DFT results

rutile-type silica was studied in non-SCC DFTB (tight binding), where its total energy with respect to the anatase phase equals -148.7 meV per atom.